C trapped at a vacancy in V [Im-3m] (C next to 6 V) was studied in r2SCAN (remark: run without spin, though r2SCAN would give the crystal moments), where its ħω_min of the three C normal modes (frozen host) equals 72 meV, its second-lowest of the three local vibrational mode energies of C (host atoms fixed) equals 74 meV and its highest vibrational mode energy ħω of C (host atoms fixed) equals 88 meV. C$_{\mathrm{i}}$ diffusion in cubic ZrN (zirconium nitride) [Fm$\bar{3}$m] (C on the N site with that atom kicked out in the ground state, at the highest saddle point for 3D diffusion, where C has 4 N and 4 Zr neighbors) was studied in r2SCAN, where its vibrational quantum of C for the lower of two modes orthogonal to the reaction coordinate (rigid host) equals 90 meV and its higher vibrational energy ħω of C perpendicular to the migration path (host atoms fixed) equals 90 meV. C$_{\mathrm{i}}$ diffusion in cubic CoSi (cobalt silicide) [P2$_{1}$3] (at the highest-energy saddle point for 3D diffusion, C coordinated by 2 Co and 2 Si) was studied in r2SCAN, where its vibrational quantum of C for the lower of two modes orthogonal to the reaction coordinate (rigid host) equals 96 meV and its higher vibrational energy ħω of C perpendicular to the migration path (host atoms fixed) equals 104 meV. C$_{\mathrm{i}}$ diffusion in cubic Pd [Fm$\bar{3}$m] (at the highest-energy saddle point for 3D diffusion, C coordinated by 4 Pd) was studied in r2SCAN (remark: run without spin, though r2SCAN would give the crystal moments), where its vibrational quantum of C for the lower of two modes orthogonal to the reaction coordinate (rigid host) equals 89 meV and its higher vibrational energy ħω of C perpendicular to the migration path (host atoms fixed) equals 89 meV.